Computed values

crystal, space group, case, method, remark, result
Li₂MgZnN₂, R3m, "v_Zn×, 24 atoms per supercell", DFT-HSE06, -, computed largest spacing between adjacent energy levels near the Fermi level 2.809 eV; computed E_gap (HOMO-LUMO) 0.000 eV
inverse Heusler Mn2CoGa, F-43m, "Cr substituting for Mn (next to 4 Co and 4 Mn), 1 in 16", DFT-PBEsol, doubtful, unit cell dimension a 5.663 Å; mean dopant-site bond length (CN = 8) 2.454 Å; change in cell volume per atom -0.025 %
LiMn3S4F2, P-3m1, -, DFT-HSE06, -, DOS within ~0.4 eV of EF 0.146 states/eV per atom; DOS spin polarization near EF 99.92 %; maximum atom-resolved spin moment 4.308 μB
L12 FePd3, Pm-3m, "Sb substituting for Fe, 11.1% Sb", DFT (LDA), -, DOS within ~0.4 eV of EF 1.059 states/eV per atom; DOS spin polarization near EF -51.66 %; total spin magnetic moment of the cell 33.91 μB; maximum atom-resolved spin moment 3.326 μB
ordered Cs₀.₈K₀.₂H, R3̄m, "(112̄0)-oriented surface, film 4.3 angstroms in thickness", N12-SX, -, computed energy gap 2.85 eV
TaPt, P4/mmm, "(110) surface, 17.8 Å film", BEEF-vdW, -, work function φ 4.66 eV
Ge₂Si₇C, R3m, "(112̄0)-oriented surface, film 5.6 angstroms in thickness", DFT-r2SCAN, -, DOS within ~0.2 eV of EF 0.311 states/eV per atom
Cr₃Fe, R3̄m, -, OFR2, -, DOS within ~0.2 eV of EF 0.976 states/eV per atom; average band velocity magnitude at EF 3.506 10⁵ m/s; DOS spin polarization near EF 34.14 %; maximum atom-resolved spin moment 1.782 μB